Calculations on P for Si in plane 1 (site 1, with 2 Ti, 1 Ge and 3 Si as neighbours) at a contact of amorphous Ti0.50(Si,Ge)0.50 on Si0.5Ge0.5, sample 4 with r²SCAN (our DFT code, unrelaxed, cells: 4) yield a segregation energy E_seg from the bulk of -0.68 eV and an electron injection barrier shift of -0.096 eV.
With r2SCAN, we obtain for the Rh Σ19(331) GB with N_i at site 1 a GB segregation energy E_seg per defect of -1.02 eV, a GB energy of 0.22 J/m^2, an excess volume of 0.625 Å and a specific grain boundary resistance of 0.632 fΩ m².
With kinetic Monte Carlo on the mean of r²SCAN and BEEF-vdW, we obtain for oxygen on Pt_ML/Ru(0001) exposed to 100 L O2 at 300 K a surface coverage of O atoms of 0.00 ML.
Calculations on As_Si at the a-Ti0.50Si0.50/Si contact (sample 11, plane 1, site 3, neighbours: 6 Ti, 2 Si) with a tunnelling model on HSE06 with spin–orbit coupling yield a base-10 logarithm of the contact resistivity in Ω·cm² of -9.06.
With HSE06 (VASP, unrelaxed), we obtain for the Ga-on-Ge substitutional defect in the amorphous Ti0.62(Si,Ge)0.38 overlayer on Si0.5Ge0.5 (contact sample 4, site 6, neighbouring atoms: 7 Ti and 2 Si) a segregation energy E_seg from the bulk of -0.42 eV and an electron injection barrier shift of 0.000 eV.
With the mean of r²SCAN and BEEF-vdW, we obtain for oxygen on Al(111) at -1% strain an O adsorption energy at 1/4 ML coverage of -4.42 eV, an incremental adsorption energy of O from 1/4 to 1/2 ML coverage of -4.67 eV, an adsorption energy of oxygen on increasing the coverage from 1/2 to 1 ML of -5.06 eV, an adsorbate-induced work function change at 1/4 ML of -0.11 eV, a perpendicular O–substrate stretch at θ = 1/4 ML of 393 cm-1 and an energy to exchange the top two layers with adsorbed oxygen of 0.00 eV atom⁻¹.
Calculations on a Cu Σ13(510) CSL boundary with LDA (CP2K, on a learned potential's structure, grid ry: 600, mesh ang: 28, transmission mesh ang: 130) yield a specific grain boundary resistance of 0.112 fΩ m².
With HSE06 (VASP), we obtain for O2 on Ru(0001) precovered with 1/2 ML O under +2% strain a barrier to O2 dissociation of 0.27 eV, a dissociative adsorption energy of O2 of -3.53 eV and a Φ before O2 adsorption of 5.95 eV.
With HSE06 (CP2K, on relaxed structures), we obtain for O hopping along O-Si⁴⁺-O in amorphous SiO2, model G (around 62: Si-O-Si 130° and 134°) at +5.0% strain a migration barrier height ΔE_m of 1.61 eV.
Calculations on oxygen on a monolayer of Tc on Pt(111) at +4% strain with RPA (VASP) yield an O adsorption energy at 1/4 ML coverage of -3.94 eV and an incremental adsorption energy of O from 1/4 to 1/2 ML coverage of -3.41 eV.
Calculations on B hopping along Si³⁺-NH(for O)-Si⁴⁺ at a Si(110)/SiO2 interface, model E (across 2: Si-O-Si 121°) with charge +1 with HSE06 yield a formation energy ΔE_f w.r.t. the atom in c-Si and a host carrying the same net charge of 1.45 eV, a reaction energy of the hop of -0.210 eV and a migration barrier height ΔE_m of 0.81 eV.
With r2SCAN, we obtain for P for Si in plane 3 (site 3, with 4 Si as neighbours) at a contact of amorphous Co0.50Si0.50 on Si, sample 2 a volume expansion caused by the dopant of 0.0846 Å3, a remaining energy difference once the dopant is removed of 0.00032 eV and a magnitude of the volume change remaining once the dopant is removed of 0.53 Å3.
Calculations on a Σ5(210) grain boundary in Ir with substitutional Cl at the loose site with r²SCAN (our DFT code, on a learned potential's structure, mesh ang: 24) yield a GB segregation energy E_seg per defect of -2.30 eV.
Calculations on the Sb dopant occupying Si site 2 in layer 3 of an amorphous Ti0.50(Si,Ge)0.50 contact to Si0.5Ge0.5 (2 Ge and 2 Si nearest neighbors, sample 12) with r²SCAN (our DFT code, on VASP's structure) yield a segregation energy E_seg from the bulk of -0.83 eV and an electron injection barrier shift of -0.850 eV.
Calculations on Co Σ9(114) GB (structure 2) + 2C_i (sites 1 and 3) with PET-OMATPES (a learned potential, grain ang: 18, relaxed ang: 14) yield a GB segregation energy E_seg per defect of -0.63 eV, a GB energy of 0.42 J/m^2 and an excess volume of 0.362 Å.
Calculations on a Σ9(221) rhodium bicrystal with oxygen occupying grain-boundary interstice 1 with r2SCAN yield a GB segregation energy E_seg per defect of -1.08 eV and an excess volume of 0.466 Å.
Calculations on a Σ5(310) molybdenum grain boundary with carbon segregated to interstitial site 1 in a 2-fold supercell with LDA (CP2K, on a learned potential's structure) yield a specific grain boundary resistance of 1.023 fΩ m².
With r²SCAN (VASP, unrelaxed, k points: 3), we obtain for substitutional S on Si site 8 of plane 4, with 4 Si nearest neighbors, in wide sample 7 of an amorphous Ti0.50Si0.50 contact to Si a segregation energy E_seg from the bulk of -0.44 eV and an electron injection barrier shift of -0.520 eV.
With ωB97M-V (PySCF, def2-TZVPD, basis: jun-cc-pV(T+d)Z), we obtain for H3Si-OH bond activation by insertion of GaH an E(products) − E(reactants) of -46.83 kJ mol⁻¹.
With r²SCAN (VASP, k points: 12, layers: 4), we obtain for oxygen on a monolayer of Ru on Ir(111) at +8% strain an O adsorption energy at 1/4 ML coverage of -3.49 eV and an incremental adsorption energy of O from 1/4 to 1/2 ML coverage of -2.72 eV.
Calculations on As_Si at the a-Co0.50Si0.50/Si contact (sample 1, plane 2, site 2, neighbours: 1 Co, 4 Si) with r²SCAN (our DFT code, on VASP's structure) yield a segregation energy E_seg from the bulk of -0.65 eV and an electron injection barrier shift of -0.150 eV.
Calculations on the loss of C2H4 from F3Si–CH2CH2F with CCSD(T) at the basis limit yield an activation barrier of 1.260 eV and an energy of products relative to reactants of -0.905 eV.
Calculations on the B dopant occupying Si site 1 in layer 2 of an amorphous Ti0.50(Si,Ge)0.50 contact to Si0.5Ge0.5 (2 Ge and 2 Si nearest neighbors, sample 18) with HSE06 with spin–orbit coupling yield a segregation energy E_seg from the bulk of -0.47 eV and an electron injection barrier shift of 0.340 eV.
Calculations on a Σ27(115) CSL boundary in copper with S substituted for the loosely packed Cu atom with r²SCAN (our DFT code, on a learned potential's structure, mesh ang: 32) yield a GB segregation energy E_seg per defect of -0.38 eV and a GB energy of 0.43 J/m^2.